Calculated properties

MeNH2 adsorbed on TiN(111), with a full layer of NH in the places of the next N, molecular adsorption, coverage 1.08 nm⁻² by r2SCAN+rVV10 (remark: an idealized termination) => surface deformation energy 0.03 eV, E$_{def}$(adsorbate) 0.00 eV, ΔE$_{int}$ of the deformed adsorbate and slab -0.36 eV, nonlocal correlation contribution to the adsorption energy (dispersion) -0.18 eV
AlMe2Cl adsorbed on hydroxylated α-Al2O3(1-102), with 4.1 terminal OH and 4.1 bridging OH per nm², coverage 0.82 per nm², intact by r2SCAN+rVV10 => surface deformation energy 0.84 eV, E$_{def}$(adsorbate) 0.66 eV, ΔE$_{int}$ of the deformed adsorbate and slab -3.91 eV, nonlocal correlation contribution to the adsorption energy (dispersion) -0.38 eV
RuCp2 adsorbed on 4H-SiC(0001), with one H on each top Si atom, coverage 1.02 per nm², intact by r2SCAN+rVV10 => surface deformation energy 0.00 eV, E$_{def}$(adsorbate) 0.00 eV, ΔE$_{int}$ of the deformed adsorbate and slab -0.36 eV, nonlocal correlation contribution to the adsorption energy (dispersion) -0.33 eV
CO adsorbed on hydroxylated bixbyite Y2O3(111), with 3.1 bridging OH per nm², coverage 0.52 per nm², intact by r2SCAN+rVV10 => surface deformation energy 0.02 eV, E$_{def}$(adsorbate) 0.00 eV, ΔE$_{int}$ of the deformed adsorbate and slab -0.45 eV, nonlocal correlation contribution to the adsorption energy (dispersion) -0.12 eV, change in vibrational zero-point energy (ZPE) due to adsorption 0.04 eV, maximum harmonic frequency of the adsorbate 2148 cm-1
SiMe3(OEt) adsorbed on bare monoclinic WO3(001), molecular adsorption, coverage 0.92 nm⁻² by r2SCAN+rVV10 (remark: at best metastable, as a reacted form is lower in r2SCAN+rVV10) => surface deformation energy 0.04 eV, E$_{def}$(adsorbate) 0.04 eV, ΔE$_{int}$ of the deformed adsorbate and slab -0.89 eV, nonlocal correlation contribution to the adsorption energy (dispersion) -0.49 eV
SiBr$_4$/Si(100) adsorption system, bare p(2×2) substrate with buckled dimers, molecular adsorption, coverage 0.85 nm⁻² by r2SCAN+rVV10 (remark: at best metastable, as a reacted form is lower in r2SCAN+rVV10) => surface deformation energy 0.03 eV, E$_{def}$(adsorbate) 0.02 eV, ΔE$_{int}$ of the deformed adsorbate and slab -0.59 eV, nonlocal correlation contribution to the adsorption energy (dispersion) -0.36 eV, change in vibrational zero-point energy (ZPE) due to adsorption 0.01 eV, maximum harmonic frequency of the adsorbate 494 cm-1
atomic Cl on OH-terminated amorphous HfO$_2$ (6.7 OH nm⁻²), 0.84/nm² coverage by r2SCAN+rVV10 (remark: one small patch, and a learned potential made the glass) => surface deformation energy 1.94 eV, ΔE$_{int}$ of the deformed adsorbate and slab -3.52 eV, nonlocal correlation contribution to the adsorption energy (dispersion) -0.16 eV, change in vibrational zero-point energy (ZPE) due to adsorption 0.03 eV, maximum harmonic frequency of the adsorbate 251 cm-1
CH$_3$F adsorbed on the α-quartz SiO$_2$ (0001) surface (9.7 geminal silanols nm⁻²), molecular adsorption, coverage 0.70 nm⁻² by r2SCAN+rVV10 => surface deformation energy 0.03 eV, E$_{def}$(adsorbate) 0.00 eV, ΔE$_{int}$ of the deformed adsorbate and slab -0.35 eV, nonlocal correlation contribution to the adsorption energy (dispersion) -0.13 eV, change in vibrational zero-point energy (ZPE) due to adsorption 0.03 eV, maximum harmonic frequency of the adsorbate 3133 cm-1
Ti(NMe2)4 adsorbed on bare amorphous InGaZnO4, molecular adsorption, coverage 0.86 nm⁻² by r2SCAN+rVV10 (remark: one small patch, and a learned potential made the glass; at best metastable, as a reacted form is lower in r2SCAN+rVV10) => surface deformation energy 1.30 eV, E$_{def}$(adsorbate) 2.10 eV, ΔE$_{int}$ of the deformed adsorbate and slab -6.88 eV, nonlocal correlation contribution to the adsorption energy (dispersion) -0.94 eV
XeF$_2$ on hydroxylated rutile SnO$_2$(110) (4.7 terminal OH, 4.7 bridging OH per nm²), molecular adsorption, coverage 0.78 nm⁻² by r2SCAN+rVV10 => surface deformation energy 0.04 eV, E$_{def}$(adsorbate) 0.00 eV, ΔE$_{int}$ of the deformed adsorbate and slab -0.52 eV, nonlocal correlation contribution to the adsorption energy (dispersion) -0.24 eV, change in vibrational zero-point energy (ZPE) due to adsorption 0.02 eV, maximum harmonic frequency of the adsorbate 528 cm-1
AlMe2Cl adsorbed on GaAs(110), with one OH on each top Ga and one H on each top As, molecular adsorption, coverage 0.74 nm⁻² by r2SCAN+rVV10 (remark: the surface is metastable, as it has a lower form; at best metastable, as a reacted form is lower in r2SCAN+rVV10) => surface deformation energy 0.34 eV, E$_{def}$(adsorbate) 0.47 eV, ΔE$_{int}$ of the deformed adsorbate and slab -2.76 eV, nonlocal correlation contribution to the adsorption energy (dispersion) -0.32 eV
CoCp(CO)2 adsorbed on bare Ni(111), molecular adsorption, coverage 1.20 nm⁻² by r2SCAN+rVV10 => surface deformation energy 0.33 eV, E$_{def}$(adsorbate) 2.43 eV, ΔE$_{int}$ of the deformed adsorbate and slab -5.58 eV, nonlocal correlation contribution to the adsorption energy (dispersion) -0.83 eV
SiH(NMe2)3 adsorbed on θ-TaN(0001), with a full layer of NH in the places of the next N, molecular adsorption, coverage 1.12 nm⁻² by r2SCAN+rVV10 (remark: an idealized termination) => surface deformation energy 0.01 eV, E$_{def}$(adsorbate) 0.03 eV, ΔE$_{int}$ of the deformed adsorbate and slab -0.73 eV, nonlocal correlation contribution to the adsorption energy (dispersion) -0.58 eV
HfCl4 adsorbed on bare NiO(100), coverage 0.73 per nm², intact by r2SCAN+rVV10 (remark: no Hubbard U) => surface deformation energy 0.79 eV, E$_{def}$(adsorbate) 2.59 eV, ΔE$_{int}$ of the deformed adsorbate and slab -6.34 eV, nonlocal correlation contribution to the adsorption energy (dispersion) -0.70 eV, change in vibrational zero-point energy (ZPE) due to adsorption 0.03 eV, maximum harmonic frequency of the adsorbate 332 cm-1
N$_2$H$_4$ on unpassivated, bare Rh(111), molecular adsorption, coverage 1.01 nm⁻² by r2SCAN+rVV10 => surface deformation energy 0.10 eV, E$_{def}$(adsorbate) 0.38 eV, ΔE$_{int}$ of the deformed adsorbate and slab -2.24 eV, nonlocal correlation contribution to the adsorption energy (dispersion) -0.33 eV, change in vibrational zero-point energy (ZPE) due to adsorption 0.08 eV, maximum harmonic frequency of the adsorbate 3494 cm-1
SiCl$_4$ adsorbed at the a-Si$_3$N$_4$ surface with 4.3 nm⁻² F and 4.3 nm⁻² NH, molecular adsorption, coverage 0.86 nm⁻² by r2SCAN+rVV10 (remark: one small patch, and a learned potential made the glass; the surface is metastable, as it has a lower form) => surface deformation energy 0.00 eV, E$_{def}$(adsorbate) 0.00 eV, ΔE$_{int}$ of the deformed adsorbate and slab -0.47 eV, nonlocal correlation contribution to the adsorption energy (dispersion) -0.34 eV, change in vibrational zero-point energy (ZPE) due to adsorption 0.01 eV, maximum harmonic frequency of the adsorbate 618 cm-1
BuPO3H2 adsorbed on bare RuO2(110), molecular adsorption, coverage 0.85 nm⁻² by r2SCAN+rVV10 (remark: the slab's magnetism is unchecked; the slab's magnetism is probably much exaggerated; at best metastable, as a reacted form is lower in r2SCAN+rVV10) => surface deformation energy 0.22 eV, E$_{def}$(adsorbate) 0.60 eV, ΔE$_{int}$ of the deformed adsorbate and slab -3.58 eV, nonlocal correlation contribution to the adsorption energy (dispersion) -0.73 eV
O2 adsorbed on fluorinated wurtzite ZnO(10-10), with 11.9 F per nm², coverage 0.75 per nm², intact by r2SCAN+rVV10 (remark: the surface is metastable, as it has a lower form) => surface deformation energy 0.00 eV, E$_{def}$(adsorbate) 0.00 eV, ΔE$_{int}$ of the deformed adsorbate and slab -0.19 eV, nonlocal correlation contribution to the adsorption energy (dispersion) -0.11 eV, change in vibrational zero-point energy (ZPE) due to adsorption 0.02 eV, maximum harmonic frequency of the adsorbate 1620 cm-1
SiMe4 adsorbed on a free monolayer of MoS2, molecular adsorption, coverage 0.72 nm⁻² by r2SCAN+rVV10 => surface deformation energy 0.00 eV, E$_{def}$(adsorbate) 0.00 eV, ΔE$_{int}$ of the deformed adsorbate and slab -0.34 eV, nonlocal correlation contribution to the adsorption energy (dispersion) -0.28 eV
Hf(NEtMe)4 adsorbed on bare Ru(0001), molecular adsorption, coverage 0.63 nm⁻² by r2SCAN+rVV10 => surface deformation energy 0.56 eV, E$_{def}$(adsorbate) 1.68 eV, ΔE$_{int}$ of the deformed adsorbate and slab -6.26 eV, nonlocal correlation contribution to the adsorption energy (dispersion) -1.76 eV
TiF$_4$/Ge(100) adsorption system, bare p(2×2) substrate with buckled dimers, molecular adsorption, coverage 0.78 nm⁻² by r2SCAN+rVV10 => surface deformation energy 0.29 eV, E$_{def}$(adsorbate) 1.44 eV, ΔE$_{int}$ of the deformed adsorbate and slab -2.40 eV, nonlocal correlation contribution to the adsorption energy (dispersion) -0.29 eV, change in vibrational zero-point energy (ZPE) due to adsorption 0.00 eV, maximum harmonic frequency of the adsorbate 788 cm-1
H$_2$S adsorption on GaN(10-10) bearing Ga–OH and N–H terminations, one per top atom, molecular adsorption, coverage 1.01 nm⁻² by r2SCAN+rVV10 => surface deformation energy 0.10 eV, E$_{def}$(adsorbate) 0.01 eV, ΔE$_{int}$ of the deformed adsorbate and slab -0.55 eV, nonlocal correlation contribution to the adsorption energy (dispersion) -0.16 eV, change in vibrational zero-point energy (ZPE) due to adsorption 0.07 eV, maximum harmonic frequency of the adsorbate 2563 cm-1
CHF3 adsorbed on Mo(110), with half a layer of O in threefold hollows (2×1), coverage 0.89 per nm², intact by r2SCAN+rVV10 => surface deformation energy 0.00 eV, E$_{def}$(adsorbate) 0.01 eV, ΔE$_{int}$ of the deformed adsorbate and slab -0.38 eV, nonlocal correlation contribution to the adsorption energy (dispersion) -0.21 eV, change in vibrational zero-point energy (ZPE) due to adsorption 0.01 eV, maximum harmonic frequency of the adsorbate 3136 cm-1
AlCl3 adsorbed on the clean AlN(10-10) surface, coverage 1.08 per nm², intact by r2SCAN+rVV10 (remark: at best metastable, as a reacted form is lower in r2SCAN+rVV10) => surface deformation energy 1.72 eV, E$_{def}$(adsorbate) 2.87 eV, ΔE$_{int}$ of the deformed adsorbate and slab -8.87 eV, nonlocal correlation contribution to the adsorption energy (dispersion) -0.46 eV, change in vibrational zero-point energy (ZPE) due to adsorption 0.03 eV, maximum harmonic frequency of the adsorbate 565 cm-1